Within ωB97X-D3(BJ), gaseous MoO2Cl2(py) (name: dichlorodioxo(pyridine)molybdenum) is found to have a largest chlorine–molybdenum–nitrogen bond angle of 168 degrees, a θ_min(Cl–Mo–O) of 102 degrees, a largest chlorine–molybdenum–oxygen bond angle of 122 degrees, a N–Mo–O angle of 84 degrees and an O-Mo-O bond angle of 110 degrees.